According to PBEsol + Boltzmann transport with a constant mean free path, cubic H2 Ta1 [Fm-3m, No. 225] (relaxed using the r2SCAN functional) (remark: the same calculation in r2SCAN missed its lab check) has a Hall carrier concentration nH at 295 K (from the magnitude of the mean RH) of 3.63 ×10²² cm⁻³ and a Hall mobility per nanometre of carrier mean free path (T = 295 K) of 2.38 cm²/Vs. At the r2SCAN + SOC + Boltzmann transport with a constant mean free path level, hexagonal Mg1 Tl1 Y1 [P-62m, No. 189] (relaxed using the r2SCAN functional) (remark: the same calculation in r2SCAN missed its lab check; the mean Hall coefficient's sign depends on the scattering that is assumed; so anisotropic that a polycrystal's value can lie far from the mean) shows a Hall carrier concentration nH at 295 K (from the magnitude of the mean RH) of 0.107 ×10²² cm⁻³ and a Hall mobility per nanometre of carrier mean free path (T = 295 K) of 4.20 cm²/Vs. According to LAK + Boltzmann transport with a constant mean free path, tetragonal Ba1 Cu2 Sb2 [P4/nmm, No. 129] (relaxed using the r2SCAN functional) (remark: the same calculation in r2SCAN missed its lab check; so anisotropic that a polycrystal's value can lie far from the mean) has a Hall carrier concentration nH at 295 K (from the magnitude of the mean RH) of 1.09 ×10²² cm⁻³ and a Hall mobility per nanometre of carrier mean free path (T = 295 K) of 2.88 cm²/Vs. According to PBEsol + Boltzmann transport with a constant mean free path, LiZrSe2 [P-3m1] (r2SCAN structure) (remark: the same calculation in r2SCAN missed its lab check; the lattice has imaginary phonons at 295 K in one or more functionals; so anisotropic that a polycrystal's value can lie far from the mean) has a Hall carrier concentration nH at 295 K (from the magnitude of the mean RH) of 2.65 ×10²² cm⁻³ and a Hall mobility per nanometre of carrier mean free path (T = 295 K) of 1.35 cm²/Vs. According to HSE06 + Boltzmann transport with a constant mean free path, hexagonal Bi1 Pd1 [P63/mmc, No. 194] (relaxed using the r2SCAN functional) (remark: the same calculation in r2SCAN missed its lab check) has a Hall carrier concentration nH at 295 K (from the magnitude of the mean RH) of 4.59 ×10²² cm⁻³ and a Hall mobility per nanometre of carrier mean free path (T = 295 K) of 1.31 cm²/Vs. According to LAK + Boltzmann transport with a constant mean free path, B2 YIn (relaxed using the r2SCAN functional) (remark: the same calculation in r2SCAN missed its lab check) has a Hall carrier concentration nH at 295 K (from the magnitude of the mean RH) of 0.964 ×10²² cm⁻³ and a Hall mobility per nanometre of carrier mean free path (T = 295 K) of 2.64 cm²/Vs. At the r2SCAN + SOC + Boltzmann transport with a constant mean free path level, rutile PtO2 [P42/mnm] (r2SCAN structure) (remark: the same calculation in r2SCAN missed its lab check; it has a gap, or nearly one, in some functional, so may be no metal; the lattice has imaginary phonons at 295 K in one or more functionals) shows a Hall carrier concentration nH at 295 K (from the magnitude of the mean RH) of 0.350 ×10²² cm⁻³ and a Hall mobility per nanometre of carrier mean free path (T = 295 K) of 3.42 cm²/Vs. According to LAK + Boltzmann transport with a constant mean free path, orthorhombic Pt1 Ta1 Te5 [Cmcm, No. 63] (r2SCAN-relaxed structure, a < b < c) (remark: the same calculation in r2SCAN missed its lab check; without dispersion, so weakly bound layers or chains may lie too far apart; so anisotropic that a polycrystal's value can lie far from the mean; numerically unsure, as it hardly conducts in one direction) has a Hall carrier concentration nH at 295 K (from the magnitude of the mean RH) of 0.260 ×10²² cm⁻³. At the HSE06 + Boltzmann transport with a constant mean free path level, orthorhombic Na1 Pd3 Si2 [Imm2, No. 44] (r2SCAN-relaxed structure, c < a < b) (remark: the same calculation in r2SCAN missed its lab check) shows a Hall carrier concentration nH at 295 K (from the magnitude of the mean RH) of 1.03 ×10²² cm⁻³ and a Hall mobility per nanometre of carrier mean free path (T = 295 K) of 1.94 cm²/Vs. According to HSE06 + Boltzmann transport with a constant mean free path, orthorhombic B2 Ni1 Ta1 [Pnma, No. 62] (structure optimized with r2SCAN, axes chosen so that c > a > b) (remark: the same calculation in r2SCAN missed its lab check; so anisotropic that a polycrystal's value can lie far from the mean) has a Hall carrier concentration nH at 295 K (from the magnitude of the mean RH) of 0.878 ×10²² cm⁻³ and a Hall mobility per nanometre of carrier mean free path (T = 295 K) of 3.29 cm²/Vs. According to PBEsol + Boltzmann transport with a constant mean free path, Zr5ZnSn3 [P63/mcm] (r2SCAN structure) (remark: the same calculation in r2SCAN missed its lab check; so anisotropic that a polycrystal's value can lie far from the mean) has a Hall carrier concentration nH at 295 K (from the magnitude of the mean RH) of 2.42 ×10²² cm⁻³ and a Hall mobility per nanometre of carrier mean free path (T = 295 K) of 1.21 cm²/Vs. At the PBEsol + Boltzmann transport with a constant mean free path level, orthorhombic Co1 Ge2 Y1 [Cmcm, No. 63] (r2SCAN-relaxed structure, c < a < b) (remark: the same calculation in r2SCAN missed its lab check; so anisotropic that a polycrystal's value can lie far from the mean) shows a Hall carrier concentration nH at 295 K (from the magnitude of the mean RH) of 3.57 ×10²² cm⁻³ and a Hall mobility per nanometre of carrier mean free path (T = 295 K) of 1.30 cm²/Vs. According to r2SCAN + Boltzmann transport with a constant mean free path, cubic Pb3 Sr1 [Pm-3m, No. 221] (relaxed using the r2SCAN functional) (remark: this method missed its lab check; the lattice has imaginary phonons at 295 K in one or more functionals) has a Hall carrier concentration nH at 295 K (from the magnitude of the mean RH) of 0.215 ×10²² cm⁻³ and a Hall mobility per nanometre of carrier mean free path (T = 295 K) of 11.5 cm²/Vs. According to HSE06 + Boltzmann transport with a constant mean free path, Heusler YPd2Pb [Fm-3m, No. 225] (relaxed using the r2SCAN functional) (remark: the same calculation in r2SCAN missed its lab check; the lattice has imaginary phonons at 295 K in one or more functionals) has a Hall carrier concentration nH at 295 K (from the magnitude of the mean RH) of 2.16 ×10²² cm⁻³ and a Hall mobility per nanometre of carrier mean free path (T = 295 K) of 2.15 cm²/Vs. According to PBEsol + Boltzmann transport with a constant mean free path, ZrCuSiAs [P4/nmm] (r2SCAN structure) (remark: the same calculation in r2SCAN missed its lab check; so anisotropic that a polycrystal's value can lie far from the mean) has a Hall carrier concentration nH at 295 K (from the magnitude of the mean RH) of 0.898 ×10²² cm⁻³ and a Hall mobility per nanometre of carrier mean free path (T = 295 K) of 2.30 cm²/Vs. At the LAK + Boltzmann transport with a constant mean free path level, Nb3Ni2Si [Fd-3m] (r2SCAN structure) (remark: the same calculation in r2SCAN missed its lab check; may not be converged) shows a Hall carrier concentration nH at 295 K (from the magnitude of the mean RH) of 0.980 ×10²² cm⁻³ and a Hall mobility per nanometre of carrier mean free path (T = 295 K) of 2.22 cm²/Vs. At the r2SCAN + Boltzmann transport with a constant mean free path level, cubic N1 Ni2 W3 [P4132, No. 213] (relaxed using the r2SCAN functional) (remark: this method missed its lab check; the bands' parts of the mean Hall coefficient nearly cancel, so unequal scattering could change even its sign) shows a Hall carrier concentration nH at 295 K (from the magnitude of the mean RH) of 2.42 ×10²² cm⁻³ and a Hall mobility per nanometre of carrier mean free path (T = 295 K) of 0.681 cm²/Vs. At the r2SCAN + SOC + Boltzmann transport with a constant mean free path level, CsCl-type LiHg [Pm-3m, No. 221] (relaxed using the r2SCAN functional) (remark: the same calculation in r2SCAN missed its lab check) shows a Hall carrier concentration nH at 295 K (from the magnitude of the mean RH) of 13.7 ×10²² cm⁻³ and a Hall mobility per nanometre of carrier mean free path (T = 295 K) of 0.481 cm²/Vs. According to r2SCAN + SOC + Boltzmann transport with a constant mean free path, HfGeTe [P4/nmm] (r2SCAN structure) (remark: the same calculation in r2SCAN missed its lab check; so anisotropic that a polycrystal's value can lie far from the mean) has a Hall carrier concentration nH at 295 K (from the magnitude of the mean RH) of 0.728 ×10²² cm⁻³ and a Hall mobility per nanometre of carrier mean free path (T = 295 K) of 2.74 cm²/Vs. At the HSE06 + Boltzmann transport with a constant mean free path level, SrHgSn [P63mc] (r2SCAN structure) (remark: the same calculation in r2SCAN missed its lab check; its Fermi surface is small, so slight doping could change this greatly) shows a Hall carrier concentration nH at 295 K (from the magnitude of the mean RH) of 0.0749 ×10²² cm⁻³ and a Hall mobility per nanometre of carrier mean free path (T = 295 K) of 4.62 cm²/Vs. At the LAK + Boltzmann transport with a constant mean free path level, orthorhombic As1 Co1 Hf1 [Pnma, No. 62] (structure optimized with r2SCAN, axes chosen so that c > a > b) (remark: the same calculation in r2SCAN missed its lab check; its Fermi surface is small, so slight doping could change this greatly) shows a Hall carrier concentration nH at 295 K (from the magnitude of the mean RH) of 0.225 ×10²² cm⁻³ and a Hall mobility per nanometre of carrier mean free path (T = 295 K) of 1.52 cm²/Vs. At the r2SCAN + SOC + Boltzmann transport with a constant mean free path level, α-SrSi2 (relaxed using the r2SCAN functional) (remark: the same calculation in r2SCAN missed its lab check; its Fermi surface is small, so slight doping could change this greatly; it has a gap, or nearly one, in some functional, so may be no metal) shows a Hall carrier concentration nH at 295 K (from the magnitude of the mean RH) of 0.0265 ×10²² cm⁻³ and a Hall mobility per nanometre of carrier mean free path (T = 295 K) of 8.54 cm²/Vs. According to LAK + Boltzmann transport with a constant mean free path, cubic Ge4 Na3 Pt4 [I-43m, No. 217] (relaxed using the r2SCAN functional) (remark: the same calculation in r2SCAN missed its lab check) has a Hall carrier concentration nH at 295 K (from the magnitude of the mean RH) of 2.68 ×10²² cm⁻³ and a Hall mobility per nanometre of carrier mean free path (T = 295 K) of 0.931 cm²/Vs. According to r2SCAN + Boltzmann transport with a constant mean free path, hexagonal Cu3 Sn1 [P63/mmc, No. 194] (relaxed using the r2SCAN functional) (remark: this method missed its lab check) has a Hall carrier concentration nH at 295 K (from the magnitude of the mean RH) of 3.87 ×10²² cm⁻³ and a Hall mobility per nanometre of carrier mean free path (T = 295 K) of 1.63 cm²/Vs. At the PBEsol + Boltzmann transport with a constant mean free path level, orthorhombic Cu1 Ge1 Zr1 [Pnma, No. 62] (structure optimized with r2SCAN, axes chosen so that c > a > b) (remark: the same calculation in r2SCAN missed its lab check) shows a Hall carrier concentration nH at 295 K (from the magnitude of the mean RH) of 2.24 ×10²² cm⁻³ and a Hall mobility per nanometre of carrier mean free path (T = 295 K) of 1.40 cm²/Vs. At the LAK + Boltzmann transport with a constant mean free path level, LaAuSn [P63mc] (r2SCAN structure) (remark: the same calculation in r2SCAN missed its lab check; its Fermi surface is small, so slight doping could change this greatly) shows a Hall carrier concentration nH at 295 K (from the magnitude of the mean RH) of 0.114 ×10²² cm⁻³ and a Hall mobility per nanometre of carrier mean free path (T = 295 K) of 2.35 cm²/Vs. At the r2SCAN + Boltzmann transport with a constant mean free path level, LaRhSn [P-62m] (r2SCAN structure) (remark: this method missed its lab check) shows a Hall carrier concentration nH at 295 K (from the magnitude of the mean RH) of 3.64 ×10²² cm⁻³ and a Hall mobility per nanometre of carrier mean free path (T = 295 K) of 0.841 cm²/Vs. According to r2SCAN + Boltzmann transport with a constant mean free path, C14 YOs2 [P63/mmc, No. 194] (relaxed using the r2SCAN functional) (remark: this method missed its lab check) has a Hall carrier concentration nH at 295 K (from the magnitude of the mean RH) of 4.73 ×10²² cm⁻³ and a Hall mobility per nanometre of carrier mean free path (T = 295 K) of 1.26 cm²/Vs. According to HSE06 + Boltzmann transport with a constant mean free path, tetragonal Mg [I4/mmm, No. 139] (relaxed using the r2SCAN functional) (remark: the same calculation in r2SCAN missed its lab check; in the main functional it relaxed into a higher symmetry; the lattice has imaginary phonons at 295 K in one or more functionals) has a Hall carrier concentration nH at 295 K (from the magnitude of the mean RH) of 18.4 ×10²² cm⁻³ and a Hall mobility per nanometre of carrier mean free path (T = 295 K) of 0.432 cm²/Vs. According to r2SCAN + SOC + Boltzmann transport with a constant mean free path, orthorhombic Ca1 Pt1 Sb1 [Pnma, No. 62] (structure optimized with r2SCAN, axes chosen so that c > a > b) (remark: the same calculation in r2SCAN missed its lab check; so anisotropic that a polycrystal's value can lie far from the mean) has a Hall carrier concentration nH at 295 K (from the magnitude of the mean RH) of 3.15 ×10²² cm⁻³ and a Hall mobility per nanometre of carrier mean free path (T = 295 K) of 0.971 cm²/Vs. At the LAK + Boltzmann transport with a constant mean free path level, tetragonal B2 Rh5 Sc3 [P4/mbm, No. 127] (relaxed using the r2SCAN functional) (remark: the same calculation in r2SCAN missed its lab check; so anisotropic that a polycrystal's value can lie far from the mean) shows a Hall carrier concentration nH at 295 K (from the magnitude of the mean RH) of 0.582 ×10²² cm⁻³ and a Hall mobility per nanometre of carrier mean free path (T = 295 K) of 5.77 cm²/Vs. According to r2SCAN + SOC + Boltzmann transport with a constant mean free path, YGe3 [Cmcm] (r2SCAN structure, axes c < a < b) (remark: the same calculation in r2SCAN missed its lab check; so anisotropic that a polycrystal's value can lie far from the mean) has a Hall carrier concentration nH at 295 K (from the magnitude of the mean RH) of 17.7 ×10²² cm⁻³ and a Hall mobility per nanometre of carrier mean free path (T = 295 K) of 0.216 cm²/Vs.